Calculated properties

crystal; space group; system; functional; remark; result
B3PAsSb; No. 44; -; mBJ; -; hole mass (harmonic mean over directions) 0.266 m_e
CsPH2; No. 44; -; SOGGA; -; hole mass (harmonic mean over directions) 0.611 m_e
ordered In0.5Al0.5P0.5Sb0.5; No. 17; -; GGA-PBEsol; doubtful: the gap is so narrow that the bands may be inverted; hole mass (harmonic mean over directions) 0.111 m_e
HfRbCsCl6; No. 216; -; AM05; doubtful; hole mass (harmonic mean over directions) 1.858 m_e
KNO3; No. 160; -0.5% (10-10) biaxial strain; r²SCAN; doubtful; hole mass (harmonic mean over directions) 3.455 m_e
Mg2CaS3; No. 71; -; r²SCAN; -; hole mass (harmonic mean over directions) 0.572 m_e
NaF3; R-3m; -; WC; doubtful; hole mass (harmonic mean over directions) 6.167 m_e
Hf2CN4; No. 164; -; M11-L; -; hole mass (harmonic mean over directions) 1.308 m_e
SnPb2S2Te; No. 164; -; r²SCAN; doubtful; hole mass (harmonic mean over directions) 0.106 m_e
TlNa2PBr6; No. 148; -; GGA-PBEsol; -; "hole mass (harmonic mean over directions) 0.326 m_e; shear modulus (Hill average) 7.39 GPa; Young's modulus (Hill average) 18.79 GPa; elastic constant C11 28.64 GPa; elastic constant C12 11.14 GPa"
InAsSSe3; P1; -; r²SCAN; -; hole mass (harmonic mean over directions) 0.818 m_e
ordered Mg0.5Cd0.25Zn0.25S; No. 160; -; PBEsol+D3(BJ); -; hole mass (harmonic mean over directions) 0.552 m_e